Calculated properties

gas-phase reaction WOF → WO + F by rev-vdW-DF2//PBE0-D3(BJ) (remark: spin-orbit coupling is treated only roughly; a ground state's spin is unsure) => molar enthalpy of reaction at 298 K 590.3 kJ mol⁻¹
gas-phase reaction SiCl3(CH2CH2CH3) + Si(OSiH3)3 → SiCl2(CH2CH2CH3) + SiCl(OSiH3)3, second reactant: a molecular model of an E′ centre, which is a threefold Si with an unpaired electron; surface modeled: silica by PW6B95-D3(BJ)//ωB97X-D3(BJ) (remark: not checked against measurements) => enthalpy change from reactants to products at 298 K -32.3 kJ mol⁻¹
addition channel of the gas-phase MoO2Br2 + SiH4 reaction leading to MoO(SiH3)(OH)Br2 by PBE0-D3(BJ)//ωB97X-D3(BJ) (remark: not checked against measurements) => enthalpy change from reactants to products at 298 K 26.2 kJ mol⁻¹
the gas-phase reaction Mo(OEt)6 → Mo(OH)(OEt)5 + C2H4 by r²SCAN-D4//PBE0-D3(BJ) (remark: not checked against measurements) => reaction enthalpy change, ΔH_rxn (298 K) 82.8 kJ mol⁻¹
the gas-phase reaction CuF → Cu + F by rev-vdW-DF2//PBE0-D3(BJ) => molar enthalpy of reaction at 298 K 430.5 kJ mol⁻¹
the gas-phase reaction Sn(iPr-amd)2 + H2O → Sn(OH)(iPr-amd) + HiPr-amd, iPr-amd: N,N'-diisopropylacetamidinato by r²SCAN-D4//PBE0-D3(BJ) (remark: not checked against measurements) => reaction enthalpy change, ΔH_rxn (298 K) 5.6 kJ mol⁻¹
the gas-phase reaction CoCp(CO)2 + Si(NH2)4 → Co(NH2)(CO)2 + Si(NH2)3(cyclo[CHCHCHCHCH]), second reactant: a molecular model of an amino group; surface modeled: silicon nitride by PBE0-D3(BJ)//ωB97X-D3(BJ) (remark: not checked against measurements; a ground state's spin is unsure) => enthalpy change from reactants to products at 298 K 212.8 kJ mol⁻¹
gas-phase protolysis Cu(acac)2 + N2H4 → Cu(NH2NH)(acac) + Hacac, Hacac: acetylacetone (enol), acac: acetylacetonate by PBE0-D3(BJ)//ωB97X-D3(BJ) (remark: the same calculation in ωB97M-V missed its lab check on transition metals' reaction enthalpies) => enthalpy change from reactants to products at 298 K 68.0 kJ mol⁻¹
gas-phase reaction WCl5 + H2 → WHCl4 + HCl by CCSD(T)//PBE0-D3(BJ) (remark: not checked against measurements; spin-orbit coupling is treated only roughly) => reaction enthalpy change, ΔH_rxn (298 K) 77.3 kJ mol⁻¹
exchange reaction HfI4(g) + SiH2Cl2(g) → HfClI3(g) + SiH2ClI(g) by CCSD(T)//ωB97X-D3(BJ) (remark: not checked against measurements) => enthalpy change from reactants to products at 298 K 5.8 kJ mol⁻¹
gas-phase reaction GeH3(NEtMe) → GeH4 + MeN=CHMe by PBE0-D3(BJ) (remark: not checked against measurements) => reaction enthalpy change, ΔH_rxn (298 K) 72.5 kJ mol⁻¹, ΔrS(298 K, 1 bar) 140 J/(mol K)
reaction of CuCl with Si2H6 to form Cu(SiH3) and SiH3Cl in the gas phase by ωB97M-V//ωB97X-D3(BJ) (remark: not checked against measurements) => enthalpy change from reactants to products at 298 K -27.1 kJ mol⁻¹, reaction Gibbs energy Δ_rG at 100 °C and 1 bar -28.9 kJ mol⁻¹, reaction Gibbs energy Δ_rG at 200 °C and 1 bar -29.3 kJ mol⁻¹, reaction Gibbs energy Δ_rG at 300 °C and 1 bar -29.6 kJ mol⁻¹, reaction Gibbs energy Δ_rG at 400 °C and 1 bar -29.8 kJ mol⁻¹
gas-phase reaction Ca(OiPr)2 → CaH(OiPr) + Me2CO by ωB97M-V//PBE0-D3(BJ) (remark: not checked against measurements) => reaction enthalpy change, ΔH_rxn (298 K) 204.0 kJ mol⁻¹, Δ_rG (298 K, 1 bar) 151 kJ mol⁻¹, Δ_rG (500 K, 1 bar) 113 kJ mol⁻¹, Δ_rG (700 K, 1 bar) 75 kJ mol⁻¹
exchange reaction TaI5(g) + SiH2Cl2(g) → TaHI4(g) + SiHCl2I(g) by PBE0-D3(BJ)//ωB97X-D3(BJ) (remark: not checked against measurements) => enthalpy change from reactants to products at 298 K 20.5 kJ mol⁻¹
the gas-phase reaction PH2(OMe) → PH3 + HCHO by PBE0-D3(BJ) (remark: not checked against measurements) => reaction enthalpy change, ΔH_rxn (298 K) 89.0 kJ mol⁻¹, ΔrS(298 K, 1 bar) 146 J/(mol K)
gas-phase reaction Sc(N(CH3)2)3 → Sc(N(CH3)2)2(CH3N) + CH3 by RPBE//PBE0-D3(BJ) (remark: not checked against measurements) => molar enthalpy of reaction at 298 K 287.2 kJ mol⁻¹
gas-phase reaction RuOF → RuF + O by RPBE//PBE0-D3(BJ) (remark: not checked against measurements; a ground state's spin is unsure; spin-orbit coupling is treated only roughly) => molar enthalpy of reaction at 298 K 561.7 kJ mol⁻¹
gas-phase reaction TeMe2 + H2O → TeMe(OH) + CH4 by ωB97M-V//PBE0-D3(BJ) (remark: not checked against measurements) => reaction enthalpy change, ΔH_rxn (298 K) 12.8 kJ mol⁻¹, Δ_rG (298 K, 1 bar) 13 kJ mol⁻¹, Δ_rG (500 K, 1 bar) 13 kJ mol⁻¹, Δ_rG (700 K, 1 bar) 14 kJ mol⁻¹
the gas-phase reaction HfCpCl3 + SiH3OSiOSiH3 → Hf(SiCl(OSiH3)2)CpCl2, second reactant: a molecular model of a twofold Si, which is a silylene; surface modeled: silica by ωB97M-V//ωB97X-D3(BJ) (remark: not checked against measurements) => enthalpy change from reactants to products at 298 K -57.2 kJ mol⁻¹, reaction Gibbs energy Δ_rG at 100 °C and 1 bar 14.5 kJ mol⁻¹, reaction Gibbs energy Δ_rG at 200 °C and 1 bar 35.5 kJ mol⁻¹, reaction Gibbs energy Δ_rG at 300 °C and 1 bar 56.7 kJ mol⁻¹, reaction Gibbs energy Δ_rG at 400 °C and 1 bar 78.0 kJ mol⁻¹
the gas-phase reaction SiI3CH3 → CH3 + SiI3 by ωB97M(2)//PBE0-D3(BJ) (remark: not checked against measurements) => molar enthalpy of reaction at 298 K 362.8 kJ mol⁻¹
gas-phase abstraction from Hf(CH3O)4 by atomic hydrogen to form Hf(CH3O)3(HCHO) and H2 by PBE0-D3(BJ)//ωB97X-D3(BJ) (remark: the same calculation in ωB97M-V missed its lab check on transition metals' reaction enthalpies) => enthalpy change from reactants to products at 298 K -37.2 kJ mol⁻¹
gas-phase reaction Al(CH3)3 + SiF(OSiH3)3 → Al(CH3)2F + Si(CH3)(OSiH3)3, second reactant: a molecular model of a fluoride; surface modeled: silica by CCSD(T)//ωB97X-D3(BJ) (remark: not checked against measurements) => enthalpy change from reactants to products at 298 K -52.0 kJ mol⁻¹
the gas-phase oxidative addition Ir(CH2CHCH2)(CO)2 + NH3 → IrH(CH2CHCH2)(NH2)(CO)2 by r²SCAN-D4//ωB97X-D3(BJ) (remark: the same calculation in ωB97M-V missed its lab check on transition metals' reaction enthalpies; a species has a lower, rearranged form) => enthalpy change from reactants to products at 298 K 36.4 kJ mol⁻¹
the gas-phase reaction CH3CH(CH3)NC(CH3)NC(CH3)CH3 → CH3C(CH3)NC(CH3)N + CH3CHCH3 by ωB97M-V//PBE0-D3(BJ) (remark: not checked against measurements) => molar enthalpy of reaction at 298 K 320.1 kJ mol⁻¹